formula; symmetry; method; result
ScAlIrO6; P-31c; DFT-r2SCAN; "11 component of the elastic stiffness tensor in Voigt notation 355 GPa; 12 component of the elastic stiffness tensor in Voigt notation 147 GPa; 13 component of the elastic stiffness tensor in Voigt notation 127 GPa; 33 component of the elastic stiffness tensor in Voigt notation 224 GPa; 44 component of the elastic stiffness tensor in Voigt notation 99.3 GPa; 15 component of the elastic stiffness tensor in Voigt notation 10.5 GPa"
Sc3RhO; Cmcm, No. 63; DFT-r2SCAN; "44 component of the elastic stiffness tensor in Voigt notation 25.6 GPa; 55 component of the elastic stiffness tensor in Voigt notation 73.9 GPa; 66 component of the elastic stiffness tensor in Voigt notation 58.5 GPa"
VMnFeAl; F-43m, No. 216; DFT-r2SCAN; "11 component of the elastic stiffness tensor in Voigt notation 141 GPa; 12 component of the elastic stiffness tensor in Voigt notation 102 GPa; 44 component of the elastic stiffness tensor in Voigt notation 109 GPa"
As8Te3; R-3m, No. 166; r²SCAN+rVV10; "11 component of the elastic stiffness tensor in Voigt notation 122 GPa; 12 component of the elastic stiffness tensor in Voigt notation 34.9 GPa; 13 component of the elastic stiffness tensor in Voigt notation 28.4 GPa; 33 component of the elastic stiffness tensor in Voigt notation 30.4 GPa; 44 component of the elastic stiffness tensor in Voigt notation 30.0 GPa; 14 component of the elastic stiffness tensor in Voigt notation -17.7 GPa"
BaEu2ZnO5; Pnma; DFT-r2SCAN; "11 component of the elastic stiffness tensor in Voigt notation 219 GPa; 12 component of the elastic stiffness tensor in Voigt notation 71.8 GPa; 13 component of the elastic stiffness tensor in Voigt notation 89.2 GPa; 22 component of the elastic stiffness tensor in Voigt notation 260 GPa; 23 component of the elastic stiffness tensor in Voigt notation 71.1 GPa; 33 component of the elastic stiffness tensor in Voigt notation 191 GPa"
CaAg2F6; P-1, No. 2; r²SCAN+rVV10; "11 component of the elastic stiffness tensor in Voigt notation 97.7 GPa; 12 component of the elastic stiffness tensor in Voigt notation 44.0 GPa; 13 component of the elastic stiffness tensor in Voigt notation 65.4 GPa; 22 component of the elastic stiffness tensor in Voigt notation 123 GPa; 23 component of the elastic stiffness tensor in Voigt notation 56.4 GPa; 33 component of the elastic stiffness tensor in Voigt notation 106 GPa"
La2NiGa2; C2/m; DFT-r2SCAN; 46 component of the elastic stiffness tensor in Voigt notation -7.8 GPa
NaSi2O4(OH)·H2O; Fdd2, No. 43; DFT-r2SCAN; "11 component of the elastic stiffness tensor in Voigt notation 61.6 GPa; 12 component of the elastic stiffness tensor in Voigt notation 51.6 GPa; 13 component of the elastic stiffness tensor in Voigt notation 19.2 GPa; 22 component of the elastic stiffness tensor in Voigt notation 117 GPa; 23 component of the elastic stiffness tensor in Voigt notation 30.2 GPa; 33 component of the elastic stiffness tensor in Voigt notation 80.1 GPa"
SrPdSn; Pnma, No. 62; DFT-r2SCAN; "44 component of the elastic stiffness tensor in Voigt notation 37.3 GPa; 55 component of the elastic stiffness tensor in Voigt notation 21.6 GPa; 66 component of the elastic stiffness tensor in Voigt notation 21.0 GPa"
WMoTe3Se; P-6m2; r²SCAN+rVV10; "11 component of the elastic stiffness tensor in Voigt notation 149 GPa; 12 component of the elastic stiffness tensor in Voigt notation 32.3 GPa; 13 component of the elastic stiffness tensor in Voigt notation 11.3 GPa; 33 component of the elastic stiffness tensor in Voigt notation 45.2 GPa; 44 component of the elastic stiffness tensor in Voigt notation 17.5 GPa"
NaErCl4; P2/c, No. 13; r²SCAN+rVV10; "11 component of the elastic stiffness tensor in Voigt notation 32.1 GPa; 12 component of the elastic stiffness tensor in Voigt notation 20.3 GPa; 13 component of the elastic stiffness tensor in Voigt notation 19.2 GPa; 22 component of the elastic stiffness tensor in Voigt notation 36.4 GPa; 23 component of the elastic stiffness tensor in Voigt notation 17.5 GPa; 33 component of the elastic stiffness tensor in Voigt notation 48.4 GPa"
Ba3S4I2; C2/c; r²SCAN+rVV10; "11 component of the elastic stiffness tensor in Voigt notation 55.7 GPa; 12 component of the elastic stiffness tensor in Voigt notation 24.7 GPa; 13 component of the elastic stiffness tensor in Voigt notation 25.7 GPa; 22 component of the elastic stiffness tensor in Voigt notation 54.6 GPa; 23 component of the elastic stiffness tensor in Voigt notation 23.3 GPa; 33 component of the elastic stiffness tensor in Voigt notation 46.8 GPa"
ZrPd4In3; P4/mmm, No. 123; DFT-r2SCAN; "11 component of the elastic stiffness tensor in Voigt notation 208 GPa; 12 component of the elastic stiffness tensor in Voigt notation 82.2 GPa; 13 component of the elastic stiffness tensor in Voigt notation 124 GPa; 33 component of the elastic stiffness tensor in Voigt notation 159 GPa; 44 component of the elastic stiffness tensor in Voigt notation 60.6 GPa; 66 component of the elastic stiffness tensor in Voigt notation 23.7 GPa"
MgTi5S10; P-1; DFT-r2SCAN; "24 component of the elastic stiffness tensor in Voigt notation 9.2 GPa; 25 component of the elastic stiffness tensor in Voigt notation -1.3 GPa; 26 component of the elastic stiffness tensor in Voigt notation 0.2 GPa; 34 component of the elastic stiffness tensor in Voigt notation 29.8 GPa; 35 component of the elastic stiffness tensor in Voigt notation 2.1 GPa; 36 component of the elastic stiffness tensor in Voigt notation -1.1 GPa"
YPTeSe3; P-1, No. 2; r²SCAN+rVV10; "45 component of the elastic stiffness tensor in Voigt notation 0.6 GPa; 46 component of the elastic stiffness tensor in Voigt notation -2.9 GPa; 56 component of the elastic stiffness tensor in Voigt notation 1.3 GPa"
Li2(BH4)(NH2); R-3, No. 148; DFT-r2SCAN; "11 component of the elastic stiffness tensor in Voigt notation 36.1 GPa; 12 component of the elastic stiffness tensor in Voigt notation 15.2 GPa; 13 component of the elastic stiffness tensor in Voigt notation 8.7 GPa; 33 component of the elastic stiffness tensor in Voigt notation 16.6 GPa; 44 component of the elastic stiffness tensor in Voigt notation 7.5 GPa; 14 component of the elastic stiffness tensor in Voigt notation -1.2 GPa"